CaLaFeVO6 (#7) by r²SCAN+U -> hole effective mass along b 2.6 m_0, hole effective mass along the a axis 5.7 m_0
KPbAlCl6 (#149) by r²SCAN+rVV10 shifted to the HSE06 gap -> no(589 nm) 1.84, refractive index for 589 nm light polarised parallel to the c-axis 1.76
Sn3GeBr8 (#166) by r²SCAN+rVV10 shifted to the HSE06 gap -> long-wavelength refractive index 2.33, high-frequency dielectric constant ε∞ 5.43, 589 nm refractive index 2.48, Δn (long-wavelength limit) 0.081, birefringence Δn at 589 nm 0.089, direct optical absorption onset E_onset at 1 μm⁻¹ 3.02 eV
C24H18BrCo2KO8 (P-1) by r²SCAN+rVV10 -> elastic stiffness constant C44 14.1 GPa, elastic stiffness constant C55 11.4 GPa, elastic stiffness constant C66 8.5 GPa, elastic stiffness constant C14 3.5 GPa, elastic stiffness constant C15 1.3 GPa, elastic stiffness constant C16 0.9 GPa
strontium orthoarsenate (Sr3(AsO4)2) (#14) by DFT (r2SCAN) -> average Bader volume per Sr atom 18.5 Å³, average Bader volume per As atom 7.9 Å³, average Bader volume per O atom 18.4 Å³
Sc7Zr2 (#162) by DFT (r2SCAN) -> magnetic moment 0.00 Bohr magnetons per atom
NpSbSe4 (C2/m) by r²SCAN+rVV10 -> 6d orbital population per Np atom (occupied states) 2.3, 5f orbital population per Np atom (occupied states) 3.9, centroid of the occupied Np 5f PDOS (EF = 0) -1.00 eV, 5s orbital population per Sb atom (occupied states) 1.8, centroid of the occupied Sb 5s PDOS (EF = 0) -8.86 eV, 5p orbital population per Sb atom (occupied states) 2.5
C17H14ClN3O4 (#15) by r²SCAN+rVV10 -> ΔHf -0.04 eV per atom